Relaxed structures from a DFT study of Sn on Zn's site at the perfect basal screw dislocation in ZnO (P63mc)

They can include metastable forms and reference structures, such as a clean host or a free molecule. Learned potentials proposed many of the starting structures, and made any amorphous part.

The defect in the dipole's cell (O288SnZn287, charge +1, net moment 1 μB), relaxed in r2SCAN:
576
Lattice="16.8602 -15.5683 1.6174 16.7856 15.5684 -1.618 0 0 12.941" pbc="T T T"
O 23.572 7.481 -0.689
Zn 10.496 8.067 -0.643
O 12.362 7.462 -0.463
Zn 21.714 8.125 -0.49
O 21.72 10.094 -0.474
Zn 12.371 10.667 -0.469
O 21.722 4.869 -0.403
Zn 12.367 5.487 -0.395
O 17.979 7.477 -0.394
Zn 16.108 8.095 -0.381
O 16.113 10.069 -0.383
Zn 17.978 10.701 -0.381
O 16.114 4.873 -0.306
Zn 17.975 5.507 -0.306
O 17.974 12.675 -0.301
Zn 16.105 13.287 -0.29
O 12.34 2.277 -0.186
Zn 21.711 2.906 -0.231
O 17.962 2.273 -0.139
Zn 16.093 2.904 -0.128
O 16.127 -0.314 0.132
Zn 17.982 0.31 0.136
O 21.775 -0.316 0.187
Zn 12.38 0.317 0.195
O 3.93 2.294 0.209
Zn 30.111 2.899 0.188
O 17.986 -2.906 0.316
Zn 16.113 -2.287 0.303
O 12.381 -2.907 0.383
Zn 21.739 -2.301 0.418
O 10.535 -0.297 0.412
O 26.305 2.227 0.351
Zn 23.609 0.311 0.457
Zn 7.713 2.869 0.46
Zn 10.526 -2.26 0.58
O 7.713 4.848 0.591
Zn 26.364 5.474 0.603
O 10.52 -5.494 0.675
Zn 23.61 -4.9 0.683
O 23.6 -2.909 0.652
Zn 24.515 8.11 0.932
O 27.365 -5.52 0.962
Zn 6.796 -4.841 0.96
O 6.79 -2.865 1.007
O 24.522 4.812 0.993
Zn 9.551 5.466 1.012
O 9.549 7.447 0.975
Zn 27.373 -2.298 1.069
Zn 24.524 2.846 1.101
O 20.781 7.477 1.12
O 13.311 10.056 1.146
Zn 20.78 10.71 1.147
O 29.226 -2.925 1.249
Zn 4.927 -2.261 1.222
O 27.386 -0.329 1.246
O 13.31 4.869 1.223
Zn 20.777 5.507 1.218
O 15.174 7.468 1.235
Zn 13.305 8.08 1.155
Zn 18.913 8.104 1.225
O 18.917 10.077 1.234
Zn 15.175 10.684 1.236
Zn 6.781 0.361 1.29
O 9.487 2.252 1.254
O 18.918 4.876 1.308
Zn 15.174 5.494 1.313
O 15.171 12.659 1.325
Zn 18.909 13.3 1.318
O 4.937 -0.288 1.434
Zn 29.235 0.303 1.44
O 20.765 2.264 1.382
Zn 13.289 2.902 1.434
O 32.969 -0.309 1.494
Zn 1.188 0.323 1.497
O 15.156 2.278 1.488
Zn 18.901 2.907 1.475
O 15.186 -13.29 1.749
O 18.95 -0.314 1.743
Zn 15.186 0.311 1.749
Zn 18.93 -12.653 1.754
O 13.327 -0.311 1.816
Zn 20.805 0.319 1.806
O 29.155 2.263 1.804
Zn 4.875 2.92 1.83
O 18.937 -10.679 1.92
Zn 15.194 -10.073 1.924
O 15.183 -2.908 1.922
Zn 18.926 -2.29 1.929
O 13.325 -10.704 2.014
Zn 20.804 -10.062 2.006
O 15.185 -8.099 2.002
Zn 18.932 -7.475 2.008
O 18.934 -5.496 2.006
Zn 15.184 -4.882 2.006
O 20.796 -2.905 2.033
Zn 13.315 -2.28 1.999
O 24.637 -0.318 2.033
Zn 9.547 0.338 2.019
Zn 27.305 2.885 1.979
O 20.801 -8.086 2.109
Zn 13.319 -7.479 2.086
O 13.32 -5.506 2.1
Zn 20.801 -4.888 2.099
O 6.708 2.261 2.053
O 9.571 -2.882 2.201
O 27.312 4.842 2.218
Zn 6.758 5.472 2.214
O 9.573 -8.121 2.263
Zn 24.556 -7.497 2.306
O 24.563 -5.512 2.291
Zn 9.584 -4.855 2.289
Zn 24.577 -2.299 2.256
O 23.578 7.449 2.54
O 7.73 -5.487 2.577
Zn 26.422 -4.898 2.58
Zn 7.741 -2.237 2.632
O 10.51 4.855 2.629
Zn 23.583 5.475 2.615
Zn 10.496 8.071 2.59
O 26.407 -2.917 2.675
O 23.527 2.215 2.746
Zn 21.722 8.103 2.738
O 3.99 -2.885 2.838
O 21.719 4.872 2.834
Zn 12.367 5.487 2.841
O 12.361 7.463 2.773
O 17.98 7.475 2.841
O 21.723 10.078 2.759
Zn 12.369 10.668 2.764
Zn 30.166 -2.296 2.869
O 7.79 -0.266 2.866
Zn 26.398 0.311 2.861
Zn 10.485 2.893 2.874
O 16.114 4.873 2.929
Zn 17.977 5.503 2.926
Zn 16.11 8.093 2.853
O 16.114 10.067 2.852
Zn 17.979 10.698 2.852
O 17.975 12.672 2.934
Zn 16.106 13.287 2.944
O 12.341 2.276 3.05
Zn 21.698 2.906 3.002
O 2.13 -0.296 3.112
O 30.172 -0.324 3.05
Zn 3.992 0.343 3.06
Zn 32.033 0.311 3.114
O 17.966 2.275 3.092
Zn 16.097 2.902 3.104
O 17.993 -13.279 3.372
Zn 16.129 -12.663 3.366
O 16.135 -0.312 3.364
O 21.769 -0.315 3.424
Zn 12.38 0.316 3.43
Zn 17.997 0.31 3.358
O 3.93 2.294 3.446
Zn 30.109 2.9 3.42
O 16.13 -10.692 3.541
Zn 17.998 -10.064 3.538
O 17.991 -2.904 3.547
Zn 16.119 -2.285 3.535
O 21.748 -10.675 3.623
Zn 12.387 -10.077 3.631
O 17.993 -8.089 3.626
Zn 16.123 -7.476 3.619
O 16.125 -5.501 3.624
Zn 17.991 -4.882 3.622
O 12.38 -2.91 3.618
Zn 21.745 -2.296 3.643
O 10.535 -0.298 3.647
Zn 23.609 0.331 3.584
O 26.31 2.224 3.597
O 12.375 -8.106 3.701
Zn 21.751 -7.481 3.724
O 21.753 -5.498 3.713
Zn 12.381 -4.882 3.715
Zn 7.713 2.869 3.697
Zn 10.526 -2.261 3.815
O 7.714 4.848 3.828
Zn 26.369 5.479 3.838
O 23.61 -8.113 3.924
Zn 10.515 -7.478 3.882
O 10.518 -5.504 3.907
Zn 23.615 -4.884 3.905
O 23.607 -2.898 3.873
O 27.363 -5.516 4.193
Zn 6.794 -4.844 4.195
O 6.789 -2.869 4.242
O 24.529 4.832 4.24
Zn 9.551 5.47 4.247
O 9.548 7.451 4.21
Zn 24.512 8.1 4.158
Zn 27.371 -2.295 4.291
Zn 24.532 2.865 4.329
Zn 20.776 5.513 4.447
O 20.781 7.482 4.355
Zn 13.304 8.082 4.39
O 13.31 10.058 4.379
Zn 20.782 10.706 4.376
O 29.223 -2.924 4.482
Zn 4.928 -2.261 4.458
O 27.38 -0.326 4.46
Zn 6.781 0.362 4.525
O 9.487 2.251 4.49
O 13.309 4.87 4.458
O 18.916 4.88 4.545
Zn 15.174 5.495 4.546
O 15.173 7.469 4.47
Zn 18.913 8.105 4.458
O 18.917 10.078 4.469
Zn 15.176 10.685 4.47
O 20.758 2.273 4.627
O 15.171 12.66 4.559
Zn 18.909 13.3 4.553
O 4.938 -0.288 4.67
O 32.969 -0.309 4.729
Zn 1.189 0.324 4.733
Zn 29.227 0.304 4.663
O 15.156 2.278 4.72
Zn 13.29 2.903 4.668
Zn 18.894 2.911 4.708
O 15.186 -13.289 4.984
Zn 18.931 -12.651 4.99
O 13.329 -0.311 5.05
O 18.945 -0.313 4.981
Zn 15.188 0.311 4.978
Zn 20.797 0.324 5.015
O 29.159 2.263 5.04
Zn 4.876 2.923 5.066
O 13.325 -10.703 5.248
O 18.939 -10.678 5.156
Zn 15.193 -10.072 5.158
Zn 20.805 -10.058 5.241
O 15.184 -8.098 5.236
Zn 18.933 -7.473 5.242
O 18.937 -5.494 5.239
Zn 15.185 -4.882 5.239
O 15.184 -2.907 5.153
Zn 13.317 -2.281 5.232
Zn 18.929 -2.289 5.16
O 24.629 -0.298 5.247
Zn 27.312 2.893 5.204
O 20.802 -8.082 5.343
Zn 13.318 -7.479 5.318
O 13.32 -5.506 5.334
Zn 20.803 -4.885 5.326
O 20.801 -2.901 5.264
Zn 9.547 0.339 5.254
O 6.708 2.262 5.29
O 9.571 -2.885 5.435
Zn 6.76 5.479 5.449
O 9.576 -8.117 5.499
Zn 24.556 -7.49 5.537
O 24.562 -5.504 5.521
Zn 9.582 -4.859 5.521
Zn 24.578 -2.282 5.469
O 27.317 4.847 5.457
O 7.729 -5.493 5.809
Zn 26.42 -4.892 5.809
Zn 23.58 5.494 5.846
O 23.577 7.464 5.777
Zn 10.496 8.077 5.823
O 26.403 -2.908 5.905
Zn 7.742 -2.237 5.866
O 10.51 4.858 5.865
O 23.523 2.249 6
O 12.36 7.466 6.008
Zn 21.72 8.112 5.971
O 21.723 10.085 5.994
Zn 12.371 10.67 5.997
O 3.99 -2.888 6.071
Zn 30.166 -2.296 6.098
O 7.791 -0.266 6.101
Zn 26.397 0.324 6.06
Zn 10.486 2.895 6.109
O 21.717 4.892 6.073
Zn 12.367 5.49 6.076
O 17.978 7.48 6.076
Zn 16.107 8.096 6.088
O 16.112 10.07 6.087
Zn 17.978 10.701 6.085
Zn 21.687 2.931 6.235
O 16.113 4.874 6.165
Zn 17.973 5.509 6.159
O 17.973 12.675 6.168
Zn 16.105 13.288 6.178
O 2.13 -0.297 6.348
O 30.166 -0.323 6.278
Zn 3.991 0.345 6.295
Zn 32.03 0.311 6.346
O 12.341 2.277 6.284
O 17.962 2.277 6.327
Zn 16.091 2.905 6.338
O 17.993 -13.278 6.607
Zn 16.128 -12.662 6.601
O 16.129 -0.313 6.6
Zn 17.986 0.311 6.587
O 21.75 -0.31 6.663
Zn 12.38 0.317 6.663
Zn 23.568 0.363 6.732
O 3.93 2.295 6.681
Zn 30.109 2.901 6.655
O 16.131 -10.691 6.775
Zn 17.998 -10.063 6.772
O 17.99 -2.903 6.778
Zn 16.117 -2.286 6.768
O 26.318 2.225 6.832
O 21.75 -10.671 6.859
Zn 12.391 -10.074 6.866
O 12.377 -8.103 6.937
O 17.993 -8.088 6.86
Zn 16.122 -7.475 6.852
O 16.124 -5.5 6.858
O 21.755 -5.49 6.946
Zn 12.383 -4.879 6.949
Zn 17.99 -4.882 6.853
O 12.381 -2.907 6.852
Zn 21.743 -2.295 6.871
O 10.536 -0.297 6.881
Zn 7.714 2.873 6.932
Zn 21.752 -7.477 6.956
Zn 10.527 -2.26 7.048
Zn 10.517 -7.47 7.114
O 10.519 -5.497 7.141
Zn 23.616 -4.877 7.13
O 23.613 -2.88 7.102
O 7.714 4.852 7.063
Zn 26.377 5.499 7.07
O 23.611 -8.105 7.159
O 27.362 -5.508 7.425
Zn 6.796 -4.844 7.426
O 9.547 7.457 7.443
Zn 24.513 8.114 7.392
O 6.79 -2.868 7.476
Zn 27.374 -2.301 7.515
Zn 24.565 2.906 7.529
O 24.532 4.857 7.479
Zn 9.551 5.474 7.481
O 20.778 7.498 7.592
Zn 13.304 8.084 7.625
O 13.309 10.06 7.614
Zn 20.781 10.71 7.611
O 29.224 -2.92 7.715
Zn 4.928 -2.261 7.691
O 27.364 -0.325 7.68
O 9.487 2.252 7.725
O 13.31 4.871 7.693
Zn 20.768 5.534 7.679
O 15.173 7.471 7.705
Zn 18.907 8.113 7.694
O 18.915 10.084 7.704
Zn 15.175 10.687 7.705
Zn 6.781 0.363 7.759
O 18.914 4.887 7.78
Zn 15.174 5.497 7.783
O 15.168 12.662 7.794
Zn 18.908 13.301 7.787
O 4.938 -0.289 7.904
Zn 29.232 0.304 7.888
O 20.753 2.289 7.868
Zn 13.289 2.904 7.904
Zn 18.875 2.922 7.942
O 32.964 -0.308 7.963
Zn 1.186 0.324 7.967
O 15.156 2.28 7.957
O 15.184 -13.29 8.219
Zn 18.931 -12.649 8.225
O 18.932 -0.314 8.22
Zn 15.186 0.312 8.215
Zn 20.754 0.346 8.218
O 13.327 -0.309 8.286
O 29.152 2.261 8.276
Zn 4.876 2.925 8.3
O 18.939 -10.675 8.391
Zn 15.195 -10.071 8.393
O 15.185 -2.906 8.388
Zn 18.917 -2.293 8.395
Zn 27.313 2.909 8.438
O 13.327 -10.703 8.484
Zn 20.805 -10.053 8.476
O 15.185 -8.097 8.471
Zn 18.93 -7.473 8.476
O 18.933 -5.493 8.473
Zn 15.186 -4.881 8.474
O 20.796 -2.898 8.493
Zn 13.317 -2.279 8.467
Zn 9.547 0.339 8.489
O 6.707 2.263 8.523
O 20.803 -8.075 8.577
Zn 13.319 -7.475 8.553
O 13.321 -5.502 8.569
Zn 20.798 -4.892 8.556
O 24.581 -0.281 8.558
O 9.578 -8.102 8.734
O 9.571 -2.88 8.67
Zn 24.586 -2.331 8.701
O 27.319 4.857 8.689
Zn 6.759 5.484 8.683
Zn 24.556 -7.481 8.771
O 24.562 -5.488 8.755
Zn 9.584 -4.853 8.755
O 7.731 -5.482 9.044
Zn 26.428 -4.891 9.047
O 23.575 7.483 9.012
O 26.409 -2.898 9.141
Zn 7.741 -2.236 9.1
O 10.509 4.86 9.098
Zn 23.576 5.519 9.079
Zn 10.496 8.073 9.058
O 12.361 7.465 9.243
Zn 21.715 8.121 9.211
O 21.721 10.093 9.231
Zn 12.371 10.672 9.234
O 3.989 -2.884 9.306
Zn 30.164 -2.294 9.336
O 7.791 -0.265 9.335
Zn 26.509 0.334 9.304
O 23.506 2.3 9.264
Zn 10.485 2.897 9.343
O 21.713 4.917 9.308
Zn 12.367 5.489 9.311
O 17.978 7.481 9.312
Zn 16.106 8.097 9.324
O 16.112 10.071 9.322
Zn 17.977 10.704 9.322
O 16.114 4.876 9.4
Zn 17.974 5.511 9.4
O 17.972 12.677 9.403
Zn 16.103 13.288 9.414
O 30.156 -0.32 9.512
Zn 3.991 0.344 9.528
O 12.34 2.278 9.52
Zn 21.62 2.982 9.484
O 2.128 -0.295 9.581
Zn 32.024 0.31 9.581
O 17.963 2.28 9.566
Zn 16.09 2.906 9.576
O 17.993 -13.278 9.841
Zn 16.128 -12.662 9.836
O 16.127 -0.313 9.836
Zn 17.982 0.317 9.832
O 21.749 -0.317 9.901
Zn 12.38 0.317 9.899
O 3.93 2.296 9.914
Zn 30.111 2.901 9.888
O 16.13 -10.691 10.011
Zn 17.997 -10.063 10.008
O 17.989 -2.906 10.015
Zn 16.115 -2.286 10.005
O 21.75 -10.669 10.092
Zn 12.397 -10.068 10.101
O 17.992 -8.087 10.095
Zn 16.12 -7.476 10.089
O 16.123 -5.5 10.094
Zn 17.988 -4.885 10.091
O 12.382 -2.904 10.087
Zn 21.72 -2.368 10.118
O 10.536 -0.296 10.117
O 26.293 2.226 10.061
O 12.378 -8.098 10.172
Zn 21.749 -7.471 10.193
O 21.749 -5.48 10.184
Zn 12.386 -4.875 10.185
Sn 23.605 0.44 10.169
Zn 7.713 2.873 10.166
Zn 10.521 -7.457 10.349
O 23.606 -2.873 10.339
Zn 10.527 -2.26 10.285
O 7.713 4.852 10.295
Zn 26.396 5.521 10.306
O 23.61 -8.098 10.391
O 10.521 -5.487 10.377
Zn 23.615 -4.887 10.373
Zn 24.512 8.115 10.634
O 27.364 -5.511 10.659
Zn 6.796 -4.841 10.663
O 6.79 -2.865 10.712
O 24.536 4.913 10.714
Zn 9.55 5.473 10.716
O 9.547 7.456 10.678
Zn 27.372 -2.294 10.77
O 20.778 7.498 10.831
O 13.309 10.059 10.85
Zn 20.779 10.714 10.849
Zn 4.928 -2.26 10.926
Zn 24.601 3.003 10.861
O 13.31 4.87 10.928
Zn 20.77 5.537 10.937
O 15.173 7.471 10.941
Zn 13.304 8.083 10.861
Zn 18.907 8.114 10.931
O 18.915 10.085 10.939
Zn 15.175 10.685 10.942
O 29.223 -2.918 10.953
O 27.371 -0.318 10.951
Zn 6.781 0.363 10.994
O 9.487 2.253 10.959
O 18.919 4.881 11.016
Zn 15.173 5.497 11.019
O 15.17 12.66 11.03
Zn 18.907 13.301 11.023
O 4.938 -0.287 11.139
Zn 29.239 0.3 11.143
O 20.753 2.257 11.101
Zn 13.289 2.903 11.14
O 32.963 -0.307 11.197
Zn 1.185 0.323 11.201
O 15.156 2.279 11.193
Zn 18.883 2.915 11.187
O 15.184 -13.29 11.453
Zn 18.93 -12.65 11.459
O 13.327 -0.309 11.522
O 18.927 -0.322 11.453
Zn 15.185 0.312 11.453
O 29.16 2.26 11.509
Zn 4.875 2.922 11.535
O 18.938 -10.677 11.626
Zn 15.194 -10.071 11.629
O 15.184 -2.907 11.625
Zn 18.911 -2.3 11.637
Zn 20.744 0.328 11.566
O 13.325 -10.703 11.719
Zn 20.804 -10.056 11.71
O 15.184 -8.098 11.707
Zn 18.929 -7.474 11.713
O 18.93 -5.494 11.711
Zn 15.185 -4.881 11.711
O 20.79 -2.904 11.745
Zn 13.316 -2.279 11.704
Zn 9.547 0.339 11.724
Zn 27.323 2.891 11.682
O 20.802 -8.078 11.81
Zn 13.318 -7.475 11.792
O 13.32 -5.503 11.805
Zn 20.796 -4.896 11.81
O 24.628 -0.366 11.789
O 6.707 2.263 11.757
O 9.571 -2.881 11.906
O 27.315 4.845 11.92
Zn 6.759 5.476 11.919
O 9.582 -8.087 11.969
Zn 24.555 -7.485 12.009
O 24.56 -5.492 11.993
Zn 9.585 -4.854 11.994
Zn 24.581 -2.382 11.978
O 7.73 -5.481 12.282
Zn 26.431 -4.909 12.288
Zn 7.742 -2.236 12.337
O 10.509 4.857 12.333
Zn 23.569 5.521 12.344
O 26.419 -2.922 12.382
O 23.535 2.166 12.405
O 3.989 -2.881 12.542
Zn 30.165 -2.296 12.576
O 7.79 -0.265 12.571
Zn 26.444 0.325 12.591
Zn 10.485 2.895 12.578
O 2.128 -0.295 12.816
O 30.167 -0.323 12.757
Zn 3.991 0.343 12.764
Zn 32.031 0.31 12.82
O 17.992 -13.279 13.076
Zn 16.127 -12.663 13.071
O 16.13 -10.692 13.246
Zn 17.997 -10.065 13.244
O 21.748 -10.672 13.327
Zn 12.393 -10.074 13.339
O 17.992 -8.089 13.332
Zn 16.122 -7.477 13.325
O 16.122 -5.501 13.33
Zn 17.988 -4.885 13.331
O 12.376 -8.103 13.408
Zn 21.748 -7.486 13.431
O 21.748 -5.501 13.422
Zn 12.384 -4.878 13.422
O 23.611 -8.108 13.627
Zn 10.518 -7.466 13.597
